[rev-vdW-DF2] α-cristobalite SiO2(101) surface with 4.9 single silanol groups per nm², band of the O-H stretch of OH bonded to Hf (the 3rd highest in wavenumber of 3 such; one mode per cell) at the reacting site after the step O-Hf(C5H5)(OH)2* + H2O → O-Hf(OH)3* + CpH (earlier: HfCp(NMe2)3 binds at O-H and loses NMe2 as HNMe2, then H2O replaces the grafted group's NMe2 with OH, releasing HNMe2 (twice)), computational cell 1.6 nm² in area (remark: the product may have lower forms): average length of the bonds undergoing the stretching vibration = 0.972 angstrom
[DD-r²SCAN] 4H-silicon carbide [P6_3mc, #186], aluminum replacing carbon, C_h site, net magnetic moment 2 μB when the charge is +1 and 1 μB when it is 0 (remark: the same atoms are lower as another defect; the spin is unsure; such values missed their lab check): classical (Franck-Condon) emission energy for radiative electron capture at charge +1 = 1.63 eV, vertical optical ionization energy, electron to the conduction band, initial charge state 0 = 2.40 eV, vertical luminescence energy for valence-band hole capture, initial defect charge 0 = 1.10 eV, vertical photoionization energy for hole emission from charge state +1 = 1.87 eV
[RPBE//r²SCAN+rVV10] CuCl (110) surface, ligand transfer Cl* + CH3COOH → CH3COO* + HCl, which hands CH3COO to a top Cu atom (originally bonded to 3 Cl), periodic surface cell, 1.60 nm² in area (remark: r2SCAN+rVV10 missed its lab check on barriers; no saddle was found; the ligand ends on another atom; the product has a lower form; the whole slab distorted, so it may not be the real surface): E_a from the adsorbed state = 0.97 eV
[HSE06+D3(BJ)] an O vacancy near the interface of amorphous HfO2 on monolayer MoS2, 2.1 Å into the amorphous HfO2 from interface 1, total charge +1, reaction: H in the O vacancy → the vacancy + H on a nearby anion (remark: one path at one site in one model; the path may cross electronic states; may include a change elsewhere in the stack; not checked against measurements): barrier for the forward reaction = 2.55 eV
[PBEsol ΔSCF on HSE06 geometries] SiO2 over Si3N4, N atom (bonded to 1 B at 1.49 Å and 2 Si at 1.77 Å; bonded to the added B; 5.2 Å into the amorphous Si3N4 from the interface) at a Si dangling bond (backed by three N) with B in place of the Si (charge -2; 6.6 Å into the amorphous Si3N4 from the interface) in a stack (remark: atoms' shifts narrowly missed their lab check; one small model of the interface; its carriers may lie in a trap of the stack's own): ΔBE (N 1s, same atom, with defect minus without) = -1.04 eV, N 1s core-level shift in the initial-state approximation, with respect to the same atom in the absence of the defect = -1.08 eV, final-state contribution to the N 1s core-level shift relative to the same atom without the defect = 0.04 eV
[PBEsol on r²SCAN+rVV10 geometries] unsupported w-AlN(0001) film (P6_3mc, 6 cation layers), 2×2 cell (33 Å²), adsorbed ion pairs at 2 per cell, F⁻ on the positive face, H⁺ on the negative face (remark: not checked against measurements; includes the effect of the field from its faces' net charge; the bare film is only metastable): energy of reaction of the pristine film with HF, per charge pair formed on its faces (negative if exothermic) = -5.794 eV
[DD-r²SCAN + one-dimensional multiphonon theory with HSE06 coupling] ferroelectric orthorhombic hafnium oxide, tungsten replacing hafnium, spin magnetic moments of 2 and 3 μB in charge states 0 and -1, respectively (remark: from an extrapolated curve; such values missed their lab check badly, and real capture can be far faster): direct multiphonon electron capture cross-section at 300 K, charge state 0 = 3.3e-15 cm²
[DD-PBE0] H at an interstitial site in amorphous Al-Sn-Zn oxide (Al:Sn:Zn = 1:2:4 at. ratio), site average (remark: a learned potential made the glass; not checked against measurements; some of its traps are shallow in r2SCAN, and may ionise in a larger cell): relative energy of OH beside two trapped electrons with respect to the hydride (q = -1) = -0.74 eV